Ga2Al2Sb3As (#38) by PBE+D3 (remark: doubtful: the gap is so narrow that the bands may be inverted) -> hole conductivity effective mass (directional harmonic mean) 0.062 m₀
Li3BiO4 (#31) by PET-OMAD-S (machine-learned potential) -> lowest q = 0 optical phonon frequency ν_opt (minus sign if imaginary) 69.66 cm^-1
InGaAs2 (#156) by GGA-PBEsol -> E_form -0.22 eV/atom
ScMn2Sb2 (#164) by r²SCAN (remark: doubtful: it includes the strain energy of another functional's geometry) -> E_form -0.42 eV/atom